{"formula": "B20 CoSi", "sg": "P213", "case": "dilute Nb solute", "xc": "DFT-r2SCAN", "remark": "it replaces Si; with a chemical potential of -0.96 eV for the replaced atom", "enthalpy of dissolution of the solute from its elemental form [eV]": 0.75}
{"formula": "hexagonal Zr5Sb3S", "sg": "No. 193", "case": "Sn at infinite dilution", "xc": "DFT-r2SCAN", "remark": "it replaces Sb; with a chemical potential of -0.97 eV for the replaced atom", "enthalpy of dissolution of the solute from its elemental form [eV]": -0.76}